DFT results

formula  symmetry  case  functional  remark  result
(110)-oriented LaAuSn surface  F-43m  4.9-Å-thick slab  HSE06+BSE  doubtful  binding energy of the lowest direct exciton 0.214 eV; energy of the lowest bright exciton 0.616 eV
(11-20)-oriented MgYRh4Sb2 surface  R-3m  11.1-Å-thick slab  r²SCAN  -  work function 3.9 eV
SrPtAu11  P-1  Ni atom occupying an Au lattice site (next to 11 Au, 1 Pt and 1 Sr), sublattice concentration 1/22  r²SCAN  -  substitution energy 0.8 eV
Mo3Ru  Pm-3n  neutral Ru monovacancy, periodic cell with 32 atoms  r²SCAN  -  density of states within about 0.4 eV of the Fermi level 1.010 states/eV per atom
LaIrAl6  P4/mmm  Y atom occupying a La lattice site, sublattice concentration 1/4  r²SCAN  -  density of states within about 0.4 eV of the Fermi level 0.303 states/eV per atom
CdZnSSe  Pm  neutral Se antisite on the S site (site 2 of 4), periodic cell with 32 atoms  HSE06  -  mean outward shift of the defect site's first shell of neighbours 0.079 Å; largest shift of a host atom 0.115 Å
FrAuCl3  I4/mmm  -  HSE06  -  computed widest gap near the Fermi level 2.012 eV; computed gap between filled and empty levels 1.966 eV
V3GaN  Cmcm  -  LDA  -  density of states within about 0.4 eV of the Fermi level 0.789 states/eV per atom
(11-20)-oriented InGa3BP5 surface  R3m  5.7-Å-thick slab  rev-vdW-DF2  doubtful: the cells may differ in a second way, such as a distortion that only some of them made, so their differences needn't come from the stated change  ionization energy 5.1 eV
HfTiMn4  F-43m  -  r²SCAN  doubtful  lattice constant a 6.906 Å
PdNi3N  Cm  neutral Ni vacancy (site 2 of 4), 30-atom cell, from the pure elements  HSE06  doubtful: it includes the strain energy of another functional's geometry  formation energy 1.7 eV
RbAgC2  P4/mmm  -  r²SCAN  -  lattice constant a 4.499 Å; lattice constant c 5.290 Å; density 3.372 g/cm³; mean distance to the nearest neighbour 1.937 Å; mean distance from Rb to its 8 nearest neighbours 3.241 Å
TiMnPtAl  F-43m  Ir atom occupying a Pt lattice site, sublattice concentration 1/8  mTASK  doubtful: the moment doesn't fit the electron count, so bands are partly filled on this k-mesh  net spin moment of the cell 30.33 μB; largest spin moment on one atom 4.311 μB
MnS2O6F2  P-3  neutral F monovacancy, periodic cell with 33 atoms  optPBE-vdW  -  net spin moment of the cell 14 μB; largest spin moment on one atom 4.371 μB
HgZn2O3  Fdd2  -  r²SCAN  -  lattice constant a 6.767 Å; lattice constant b 20.44 Å; lattice constant c 9.325 Å
Zr2TiGeO8  Cmm2  neutral Ge-on-Zr antisite (site 1 of 2), 24-atom cell  LAK  -  computed widest gap near the Fermi level 2.671 eV; computed gap between filled and empty levels 2.671 eV
BaZn5  Cmcm  Cd substituting for Zn (site 2 of 3), 1 in 20  PBEsol  -  density of states within about 0.4 eV of the Fermi level 0.399 states/eV per atom
Zr2RuPt3Si4  P-4m2  -  HSE06  -  density of states within about 0.4 eV of the Fermi level 0.260 states/eV per atom
HfTaSSe3  P3m1  neutral Ta interstitial, vs. pure elements, 24 atoms/cell  r2SCAN+D3(BJ)  -  formation energy 0.3 eV
Cd2HgS3  Cm  Cl atom occupying a S lattice site (site 2 of 6), sublattice concentration 1/18  HSE06  doubtful: it includes the strain energy of another functional's geometry  substitution energy 0.4 eV
(10-11)-oriented Hf2CN4 surface  P-3m1  14.2-Å-thick slab  vdW-DF-C09  -  surface energy 1.3 J/m²
LaScRhSi2  I-4m2  Al atom occupying a Si lattice site, sublattice concentration 1/10  HSE06  -  substitution energy 0.9 eV
V3S4  C2/m  -  LDA  not the ground state  magnetic moment 0.2 μB per atom
Cu2SnCl6  R3  Cd substituting for Cu (site 2 of 2), 1 in 8  r2SCAN+rVV10  -  net spin moment of the cell 1 μB; largest spin moment on one atom 0.217 μB